With DFT-PBEsol, we obtain for a 2D form of SnGe$_3$S$_5$Se$_3$ (remark: doubtful) an electron affinity (EA) of 5.61 eV.

Calculations on Pt$_2$Ti$_2$GeSi(11$\bar{2}$0) [No. 160] (thickness t = 10.4 Å) with r2SCANh yield an electron affinity (EA) of 3.92 eV.

With DFT-PBE, we obtain for an AgCuAs2S2(100) slab [No. 31] (5.8 Å film) an electron affinity (EA) of 3.94 eV.

Calculations on a 2D form of ordered Sb$_2$Se$_{1.5}$Te$_{1.5}$ [No. 8] (1L) with rev-vdW-DF2 (remark: doubtful) yield an electron affinity (EA) of 4.76 eV.

With HSE06@PBE, we obtain for HInO$_2$(100) [No. 31] (thickness t = 6.7 Å) an electron affinity (EA) of 4.92 eV.

Calculations on a (100) slab of stishovite (silicon dioxide) (thickness t = 8.4 Å) with DFT-PBEsol yield an electron affinity (EA) of 3.95 eV. Experimentally, SiO2 (amorphous) has an electron affinity of 0.9 eV (300 K, approximate).

Calculations on Ge$_2$N$_2$O(010) [No. 9] (thickness t = 5.4 Å) with DFT-PBEsol yield an electron affinity (EA) of 4.33 eV.

With HSE03, we obtain for a (0001)-cut slab of magnesium metatitanate (ca. 9 Å thick) an electron affinity (EA) of 1.93 eV.

With DFT-PBEsol, we obtain for the (11-20) surface of K2Be2AsP [P-6m2] (5.7 Å film) an electron affinity (EA) of 2.53 eV.

With DFT (r2SCAN), we obtain for indium(III) arsenide(001) [No. 205] (thickness t = 3.8 Å) an electron affinity (EA) of 3.57 eV. As measured, InAs (zincblende, F-43m) has an electron affinity of 4.9 eV (298 K).

Calculations on a 2D form of SnZrS$_4$ [No. 10] (1L) with B3LYP yield an electron affinity (EA) of 5.88 eV.

With HSE06@PBE, we obtain for AlB$_2$P$_2$Sb(11$\bar{2}$0) [No. 156] (thickness t = 7.2 Å) an electron affinity (EA) of 4.23 eV.

Calculations on In$_2$NP(11$\bar{2}$0) [No. 156] (thickness t = 5.8 Å) with LAK yield an electron affinity (EA) of 4.61 eV.

With hybrid DFT (HSE06), we obtain for ordered Ge$_{0.25}$Si$_{0.75}$(001) [No. 63] (7.8 Å thick hydrogen-passivated film) an electron affinity (EA) of 3.21 eV.

Calculations on ordered Hf$_{0.5}$Ti$_{0.5}$O$_2$(001) [No. 14] (thickness t = 10.4 Å) with DFT-PBE yield an electron affinity (EA) of 3.85 eV.

With DFT (LDA), we obtain for zirconium oxide(100) [No. 29] (thickness t = 5.3 Å) an electron affinity (EA) of 4.00 eV. When ZrO2 (phase not stated) is measured, the electron affinity is 2.5 eV.

Calculations on BiSbTe(11$\bar{2}$0) [No. 156] (thickness t = 6.6 Å) with DFT-PBEsol yield an electron affinity (EA) of 4.06 eV.

With PBE+D3(BJ), we obtain for In$_2$CTe(11$\bar{2}$0) [No. 160] (thickness t = 6.0 Å) an electron affinity (EA) of 4.35 eV.

With vdW-DF, we obtain for a 2D form of PtSnSe$_4$ [No. 12] (1L) an electron affinity (EA) of 4.97 eV.

Calculations on a (110) film of ZnSe (about 10 Å thick, with O for the outermost Se) with DFT-PBEsol yield an electron affinity (EA) of 4.88 eV.

With MS2, we obtain for a 2D form of ordered GaTe$_{0.5}$Se$_{0.5}$ [No. 164] (N = 2 layers) an electron affinity (EA) of 3.80 eV.

With PBE0@PBE, we obtain for the (001) surface of AlPO4 [P21] (4.5 Å film) an electron affinity (EA) of 1.85 eV.

Calculations on ordered Cd$_{0.5}$Zn$_{0.5}$Te(110) [No. 122] (thickness t = 11.1 Å) with hybrid DFT (HSE06) yield an electron affinity (EA) of 3.32 eV.

With DFT (r2SCAN), we obtain for a (110)-cut slab of disilicon dinitride oxide (around 14 angstroms thick, outermost nitrogen swapped out for antimony) an electron affinity (EA) of 4.33 eV.

With LDA+SOC, we obtain for a 2D form of 2H-tin(IV) sulfide [No. 164] (N = 4 layers) an electron affinity (EA) of 5.53 eV. As measured, SnS2 (P-3m1) has an electron affinity of 4.16 eV (single crystal, 300 K, slight surface contamination, possible band bending, XPS and IPES).

Calculations on a 2D form of MoWS$_3$Te [No. 6] (1L) with r2SCAN+rVV10 (remark: doubtful) yield an electron affinity (EA) of 4.43 eV.

With rev-vdW-DF2, we obtain for Cd$_5$S$_2$Se$_2$Te(100) [No. 44] (thickness t = 6.4 Å) an electron affinity (EA) of 4.16 eV.

Calculations on a 2D form of ordered Mg$_{0.5}$Zn$_{0.5}$Cl$_2$ [No. 12] (N = 2 layers) with HSE06@PBE yield an electron affinity (EA) of 2.97 eV.

Calculations on Ga$_2$SiTe(11$\bar{2}$0) [No. 156] (thickness t = 8.3 Å) with HSE06+D3(BJ) yield an electron affinity (EA) of 3.78 eV.

With DFT (LDA), we obtain for the (110) surface of 3C-SiC [F-43m] (6.2 Å film, hydrogen-capped) an electron affinity (EA) of 2.91 eV.

Calculations on Ga$_3$PAsSb(11$\bar{2}$0) [No. 156] (thickness t = 6.2 Å) with DFT-PBEsol yield an electron affinity (EA) of 4.62 eV.

With HSE06+D4, we obtain for InGaAsBi(11$\bar{2}$0) [No. 160] (thickness t = 11.0 Å) an electron affinity (EA) of 3.81 eV.